DFT results

r²SCAN run on Ti3Ru4Ga (R-3m, #166) finished: plasma frequency = 3.78 eV, rms Fermi velocity = 3.71 ×10⁵ m/s, resistivity times mean free path = 14.5 ×10⁻¹⁶ Ω m², lowest plasma frequency = 3.72 eV, highest plasma frequency = 3.88 eV, resistivity times mean free path along best axis = 13.4 ×10⁻¹⁶ Ω m²
r²SCAN run on Y3ScIn (Cmcm, #63) finished: plasma frequency = 1.68 eV, rms Fermi velocity = 2.05 ×10⁵ m/s, resistivity times mean free path = 39.3 ×10⁻¹⁶ Ω m², lowest plasma frequency = 1.09 eV, highest plasma frequency = 1.93 eV, resistivity times mean free path along best axis = 30.6 ×10⁻¹⁶ Ω m²
r²SCAN run on NiCu2Zn (I-4m2, #119) finished: plasma frequency = 6.92 eV, rms Fermi velocity = 8.32 ×10⁵ m/s, resistivity times mean free path = 8.68 ×10⁻¹⁶ Ω m², lowest plasma frequency = 6.18 eV, highest plasma frequency = 8.19 eV, resistivity times mean free path along best axis = 6.29 ×10⁻¹⁶ Ω m²
r²SCAN run on SrNiPd2In4 (R-3m, #166) finished: plasma frequency = 5.10 eV, rms Fermi velocity = 7.64 ×10⁵ m/s, resistivity times mean free path = 15.3 ×10⁻¹⁶ Ω m², lowest plasma frequency = 2.79 eV, highest plasma frequency = 5.92 eV, resistivity times mean free path along best axis = 11.6 ×10⁻¹⁶ Ω m²
r²SCAN run on Cr2Pt9Ga (P4/mmm) finished: plasma frequency = 4.24 eV, rms Fermi velocity = 3.13 ×10⁵ m/s, resistivity times mean free path = 9.81 ×10⁻¹⁶ Ω m², lowest plasma frequency = 3.30 eV, highest plasma frequency = 4.64 eV, resistivity times mean free path along best axis = 8.23 ×10⁻¹⁶ Ω m²
r²SCAN run on ScCu5Sn2 (P4/mmm, #123) finished: plasma frequency = 4.81 eV, rms Fermi velocity = 6.40 ×10⁵ m/s, resistivity times mean free path = 14.5 ×10⁻¹⁶ Ω m², lowest plasma frequency = 4.47 eV, highest plasma frequency = 4.98 eV, resistivity times mean free path along best axis = 14.5 ×10⁻¹⁶ Ω m²
r2SCAN+U run on CsCr2TiO8 (C2/m, #12) finished: plasma frequency = 1.20 eV, rms Fermi velocity = 2.52 ×10⁵ m/s, resistivity times mean free path = 89.0 ×10⁻¹⁶ Ω m², lowest plasma frequency = 0.13 eV, highest plasma frequency = 1.59 eV, resistivity times mean free path along best axis = 49.0 ×10⁻¹⁶ Ω m²
r²SCAN run on VRh5Pt6 (Immm) finished: plasma frequency = 4.48 eV, rms Fermi velocity = 3.03 ×10⁵ m/s, resistivity times mean free path = 8.23 ×10⁻¹⁶ Ω m², lowest plasma frequency = 4.22 eV, highest plasma frequency = 4.90 eV, resistivity times mean free path along best axis = 6.95 ×10⁻¹⁶ Ω m²